Simulation summary

With ωB97M-V/SMD//B3LYP-D4 with no outer waters, we obtain for [CeF6]³⁻ dissolved in water (oct., spin mult. 2) a Wiberg bond order of the Ce–F bond of 0.52.